Simulation summary

V11Fe (space group Immm)
functional: r2SCAN+rVV10
calculated bandgap energy: 0.0 eV

TiTaMo₄(100) surface (space group Cmmm, no. 65), 8.9 Å thick film
functional: r2SCAN
calculated bandgap energy: 0.0 eV

Ta₃Ag₂, thin (110)-oriented layer, approx. thickness 7 Å, Cd instead of the outermost Ag
functional: HSE12s
calculated bandgap energy: 0.0 eV

WMn₂Si(110) surface (space group Fm3̄m, no. 225), 4.1 Å thick film
functional: r2SCAN+SOC
calculated bandgap energy: 0.0 eV

Pt₆Cu₅Sb, thin (001)-oriented layer, approximately 12 Å thick, indexed in the ordered unit cell, with Au on the outermost Cu sites
functional: HSE12
calculated bandgap energy: 0.0 eV

Ag₂CuPS₄ (space group Aem2, no. 39)
functional: PBEsol
calculated bandgap energy: 1.0 eV

Mg2NF (space group I41/amd), (110) surface, 7.4 Å film
functional: HSE06
calculated bandgap energy: 1.7 eV

RuWO₅ (space group Amm2, no. 38)
functional: HSE06
calculated bandgap energy: 0.0 eV